{"formula": "low-density amorphous InGaZnO4 (4.75 g/cm³)", "case": "O atom (bonded to 3 Ga at 1.85 to 1.91 Å), defect-free, quenched sample 5", "xc": "HSE06 on r2SCAN geometries", "remark": "such values missed their lab check; a learned potential made the glass", "¹⁷O quadrupole coupling constant (C_Q) [MHz]": 2.65}